Simulation summary

Crystal & Symmetry & System & Functional & Closest C-Nb contact [Å] & Shortest distance from C to any Nb site of the undistorted host lattice [Å] & Jump length λ of the carbon atom [Å] \\
\hline
Nb$_2$N & P-31m, trigonal & C$_\text{i}$ migration, ground state C on a N site with the N kicked out, highest saddle point for in-plane migration in (001), C coordinated by 6 Nb & r²SCAN & 1.95 & 1.52 & 3.08 \\